First-principles data

With r2SCAN + Boltzmann transport with a constant relaxation time, we obtain for C15 Al2Sc (after r2SCAN structural relaxation) (remark: this method missed its lab check on Hall coefficients for a constant mean free path) a 295 K ordinary Hall coeff. (low field, − for electrons, + for holes) of 4.17 ×10⁻¹⁰ m³/C.